[DFT-PBEsol] Sr2CaAg6, (10-10)-oriented slab, about 7 Å thick ({11-20} on the underlying hexagonal axes), with Cu for the outermost Ag (remark: doubtful): near-Fermi-level density of states (DOS, window half-width ≈ 0.2 eV) = 0.346 states/eV per atom
[DFT-HSE06] rock-salt SrO (Fm-3m), point defect Ta_Sr, 1 in 16 (remark: doubtful: the moment doesn't fit the electron count, so bands are partly filled on this k-mesh): calculated widest band gap in the vicinity of the Fermi level = 4.189 eV, calculated gap between the highest occupied and lowest unoccupied levels = 0.000 eV, total spin moment m_s of the cell = 2 μ_B, largest single-site spin moment (m_max) = 0.907 μ_B; vs experiment: undoped SrO (Fm-3m): band gap 5.77 eV
[DFT-r2SCAN] Mg5Zr2Ta2 (Immm): E_form = 0.1 eV/atom
[DFT-PBEsol] BaLaF5 (C2/c), point defect Y_Ba, 1 in 6 (remark: doubtful: two programs disagree under PBEsol): calculated widest band gap in the vicinity of the Fermi level = 6.828 eV
[rev-vdW-DF2] Ag2CuSnSe4 (I-4): near-Fermi-level density of states (DOS, window half-width ≈ 0.4 eV) = 0.539 states/eV per atom
[DFT-r2SCAN] Sn3Ge5Se2Te6 (Cm), neutral point defect Se_Sn (site 1 of 3), 48-atom cell: calculated gap between the highest occupied and lowest unoccupied levels = 0.000 eV
[r²SCAN+D3(BJ)] MgSn4ZnO6 (Cm): E_form = -1.5 eV/atom
[WC] CaF2 (P-62m), neutral point defect V_Ca (site 1 of 2), 27-atom cell, F-rich (remark: doubtful: it includes the strain energy of another functional's geometry): energy of formation = 2.1 eV
[DFT-HSE06] InAl4P4As (Imm2), neutral point defect V_P (site 2 of 4), 30-atom cell (remark: doubtful): calculated gap between the highest occupied and lowest unoccupied levels = 0.000 eV, total spin moment m_s of the cell = 0.500 μ_B, largest single-site spin moment (m_max) = 0.026 μ_B
[DFT-PBEsol] Fe2Co3Ni3 (P-1): near-Fermi-level density of states (DOS, window half-width ≈ 0.4 eV) = 1.191 states/eV per atom, spin polarisation near the Fermi level = -44.68 %, largest single-site spin moment (m_max) = 2.386 μ_B
[DFT-PBEsol] Fe3Sn, (10-10)-oriented slab, about 9 Å thick, with Ga for the outermost Sn: work function φ = 4.8 eV
[MACE-MPA-0 (machine-learned potential)] NbAu2 (P6/mmm), point defect W_Nb, 1 in 9: energy of substitution = 1.9 eV
[DFT-HSE06] Zr3Co2Cu3 (P-62m), (10-10) slab, 5.7 Å film (remark: doubtful: it includes the strain energy of another functional's geometry): surface energy σ = 2.2 J/m²
[DFT-PBEsol] SrAl (R-3m), (11-20) slab, 4.5 Å film: work function φ = 3.0 eV
[PET-OMAD-S (machine-learned potential)] InGa2PSb2 (Cm): Debye temperature from elastic wave velocities = 240.4 K
[MACE-MPA-0 (machine-learned potential)] Ru3Rh (Imm2): bulk modulus K = 348 GPa
[DFT-PBEsol] LiBa3SrBi3O12 (R-3m): E_form = -1.9 eV/atom
[DFT-PBEsol] In3Ga2AsSb4 (Cm), (010) slab, 6.7 Å film: conduction band minimum below the vacuum level = 4.6 eV
[DFT-r2SCAN] CuInCrS4 (Imma), neutral point defect Cr_i, 28-atom cell: near-Fermi-level density of states (DOS, window half-width ≈ 0.4 eV) = 0.285 states/eV per atom, spin polarisation near the Fermi level = 51.08 %, total spin moment m_s of the cell = 14.01 μ_B, largest single-site spin moment (m_max) = 2.871 μ_B
[r²SCAN+D3(BJ)-ATM] ThCd2 (P6/mmm), (11-20) slab, 12.5 Å film: work function φ = 3.9 eV
[AM05] ScI3, point defect Y_Sc in a sheet, 1 in 8 (remark: doubtful: it includes the strain energy of another functional's geometry): energy of substitution = -0.6 eV
[DFT-r2SCAN] B1 ZnO, vanadium substitutional on Zn, 12.5% V: calculated widest band gap in the vicinity of the Fermi level = 1.726 eV, calculated gap between the highest occupied and lowest unoccupied levels = 0.000 eV; vs experiment: undoped ZnO (phase not stated): band gap 3.2 eV (near room temperature)
[DFT-r2SCAN] PtGaAl4 (Fddd), neutral point defect Pt_i, 24-atom cell: near-Fermi-level density of states (DOS, window half-width ≈ 0.4 eV) = 0.191 states/eV per atom
[HSEsol] TiNbWRu (Pmmm), neutral point defect W_Nb, 32-atom cell: near-Fermi-level density of states (DOS, window half-width ≈ 0.4 eV) = 0.470 states/eV per atom